Task: estimate the DFT-PBEsol result for the band of the symmetric C-H stretch of CH2 bonded to two C (mixed with the symmetric C-H stretch of CH2 bonded to C and Si; one mode per cell) at the reacting site after the step Si-H* + Si(nPr)Cl3 → Si-Si(nPr)Cl2* + HCl on H-passivated Si(100)-2×1 surface made up of H–Si–Si–H dimers (cell area 1.2 nm²) (remark: not checked against measurements; the product may have lower forms).
Answer: infrared intensity (per cell, field normal to the surface) 3.9 km/mol

Task: estimate the rev-vdW-DF2 result for the band of the Si-O stretch of OH bonded to Si (mixed with the bend of OH bonded to Si; motion of the slab's own bonds; the higher in wavenumber of 2 such; one mode per cell) at the reacting site after the step O-H* + HfCl4 → O-HfCl3* + HCl on amorphous SiO2 with 4.1 OH per nm² (1.5 nm² cell) (remark: not checked against measurements; one small patch, and a learned potential made the glass; the product may have lower forms).
Answer: infrared intensity (per cell, field normal to the surface) 50 km/mol